First-principles data

In6PAs5 (P3m1)
functional: PBE
formation energy from the elements: -0.23 eV/atom

LaZnSn (Ima2)
functional: PBEsol
formation energy from the elements: -0.56 eV/atom